Calculated properties

Calculations on Ca$_{3}$Sr$_{3}$Zn$_{2}$ in Pmmm with BEEF-vdW (remark: doubtful: it includes the strain energy of another functional's geometry) yield a configurational energy (Pmma ordering taken as zero) of -2.808 meV per atom.